Computed values

amorphous-phase InGaZnO$_{4}$, 12 O atoms (those within 4 Å of the defect) at an O vacancy holding one H (charge -1; as H on metal; the missing O was bonded to 1 In, 1 Ga and 1 Zn; nearest metals Ga at 1.8 Å, Zn at 2.1 Å, In at 2.6 Å, Zn at 2.7 Å and Zn at 3.3 Å) / r²SCAN (remark: not checked against measurements; a learned potential made the glass; it may ionize in a larger cell; metals trap two of the electrons, and in HSE06 such forms are almost never as stable as charge +1; includes a lasting rearrangement of the glass; without the cell's charged background, about 0.2 eV higher per unit of positive charge) / mean O 1s binding energy shift in the initial-state approximation, relative to the same atoms without the defect: -0.07 eV